amorphous gallium-zinc oxide (1:2 Ga:Zn), Zn atom (with a share of the trapped electrons; neighbours O at 2.01, 2.14 and 2.19 Å; nearest metal Zn at 2.46 Å; 1.97 Å from the defect) at an O vacancy (charge 0; the missing O was bonded to 4 Zn; nearest metals Zn at 1.7 Å, Zn at 1.8 Å, Zn at 2.0 Å, Zn at 3.1 Å and Zn at 3.3 Å); LAK ΔSCF on r2SCAN geometries (remark: not checked against measurements; a learned potential made the glass); core-electron binding energy shift ΔCEBE of Zn 2p from the Zn mean in the defect-free film -0.07 eV